{"formula": "reaction NiCp(NO)* + H* → Ni(NO)* + CpH* on Si-terminated NiSi2(111) precovered with 7.8 H per nm²", "case": "simulation cell of 1.15 nm² in the surface plane", "xc": "rev-vdW-DF2", "remark": "this method missed its lab check on clean surfaces' barriers; the surface itself rearranges; the layer rearranges into a higher form than its reference, and a lower one may exist; the clean surface was searched harder than the layer; DFT didn't follow the whole path; it binds differently on the clean surface", "transition-state destabilisation relative to the clean surface, both energies referenced to the gas (positive = less stable) [eV]": 0.61}
{"formula": "a-Si2N2O with NH2, OH and NH at 1.7, 3.4 and 3.4 per nm² respectively, after adsorption of 6.8 HCl per nm²", "case": "lateral cell area of 1.18 nm²", "xc": "r²SCAN+rVV10", "remark": "a rebuilt layer, which a real surface needn't reach; from a provisional projection; one patch of a glass that a learned potential made; the starting surface has a lower form", "initial-state average ICOHP of the back bonds to Si left unbroken, for surface N that gains 1 added H neighbours [eV]": -7.95, "average N-Si back-bond ICOHP after surface modification (unbroken bonds, surface N with 1 added H) [eV]": -8.38}
{"formula": "C-type Y2O3", "case": "Mn hopping between interstitial positions, path: the lowest for long-range travel, charge +2", "xc": "PBEsol", "remark": "a rival form or path lies close; the supercell may bias an open shell's anisotropy; not checked against measurements", "minimum ∂Em/∂ε_biax over orientations, (001) plane, tensile strain positive [meV/%]": -23, "dE_m/dε for in-plane biaxial strain, (001) plane (ε > 0 in tension, max. over orientations) [meV/%]": 43, "minimum strain derivative of the migration barrier over orientations, uniaxial stress along [110] (tensile strain positive) [meV/%]": -53, "highest change in migration barrier per unit tensile strain over all orientations, uniaxial stress along [110] [meV/%]": 68}
{"formula": "a-InGaZnO4", "case": "Zn atom (bonded to 4 O; 2.96 Å from the defect) at an O vacancy holding one H (charge -1; as H on metal; the missing O was bonded to 2 Ga and 1 Zn; nearest metals Ga at 1.4 Å, Zn at 1.9 Å, Ga at 2.3 Å, Ga at 3.0 Å and Zn at 3.4 Å)", "xc": "HSE06 on r²SCAN geometries", "remark": "such values missed their lab check; a learned potential made the glass; it may ionize in a larger cell; metals trap two of the electrons, and in HSE06 such forms are almost never as stable as charge +1", "⁶⁷Zn C_Q [MHz]": 18.9}